Simulation summary

When Pb2BiNbO6 (space group P4/mmm) is calculated with HSE06, the volume is 15.1 Å^3/atom.

When BaPdGe3 (space group I4mm) (uniaxially strained by -3% along [110]) is calculated with r2SCAN, the average Poisson strain is 0.941 %.

We ran MACE-MPA-0 (machine-learned potential) on V2W (space group I4/mmm) and found that its modulus of rigidity (Hill average) is 66.50 GPa, its isotropic Young's modulus in the Voigt–Reuss–Hill (VRH) scheme is 182.2 GPa, its elastic constant C11 is 377.4 GPa, its elastic constant C12 is 163.0 GPa, its elastic constant C13 is 168.9 GPa and its elastic constant C33 is 351.4 GPa.

When Cs2Na2OI2 (space group I4/mmm) is calculated with r2SCAN+D3(BJ), the volume is 34.0 Å^3/atom.

When NaAuS3 (space group C2/c) is calculated with HSE06, the computed E_g^dir is 2.788 eV.

When Li2HgSiS3Se (space group Cm) is calculated with HSE06, the average nearest-neighbor distance at the 4-coordinate Li site is 2.445 Å.

We ran r2SCAN on B20 manganese monosilicide and found that its softest optical mode frequency at q = 0 (negative if unstable) is 193.8 cm^-1.

We ran r2SCAN on MgCd2S3 (space group P-3m1) and found that its cell length a is 3.800 Å, its lattice constant c is 9.323 Å, its calculated density is 4.917 g/cm3, its nearest-neighbor distance averaged over all atoms is 2.673 Å, its shortest Mg–neighbor distance in the first coordination shell is 2.635 Å and its first-shell Mg bond distance (max.) is 2.635 Å.